Computed values

Calculations on one adsorbed Zn atom on an Hf(0001) substrate with PBEsol yield an adatom–Hf bond length (shortest) at the lowest-barrier diffusion transition state of 2.71 Å, a perpendicular height at the transition state for the most favourable hop, referenced to the clean surface's highest atom of 2.09 Å and an abs(μ_spin) on the adatom (Hirshfeld, easiest-hop saddle) of 0.00 Bohr magnetons.